Computed values

rev-vdW-DF2 gives an ordered monolayer of the alkyne C20H38 (R-C≡CH → RCC* + ½ H2, R = octadecyl) on bare Pt(111) (4.28 molecules per nm², 2 per cell) (remark: this kind of calculation missed its lab check; includes a rearrangement of the surface) a monolayer thickness (from the uncoated surface's top atom to the molecules', not counting H) of 19.4 Å.
rev-vdW-DF2 gives an ordered monolayer of the sulfonic acid C4H10O3S (R-SO3H → RSO3* + ½ H2, R = butyl) on bare Rh(111) (4.02 molecules per nm², 1 per cell) (remark: this kind of calculation missed its lab check) a monolayer thickness (from the uncoated surface's top atom to the molecules', not counting H) of 7.0 Å.